{"compound": "silicon(IV) oxide", "space_group": "P3₁21, trigonal", "system": "(011̄1) surface plane, α-quartz structure, 16.7 Å slab, with a stepped cut in a cell of 7.31 × 9.83 Å at 110°", "method": "r²SCAN", "remark": "the slab may have begun to change phase, so it may depend on the thickness; the clean faces are a reconstruction, which may need heat to form; may depend on the slab's thickness; the indices depend on the axes' setting, which may be turned 180° about c from the usual one; may be a surface state", "lowest of the 2 distinct vacuum-referenced ionization energies [eV]": 8.21, "ionization potential, higher of its 2 distinct values [eV]": 8.45}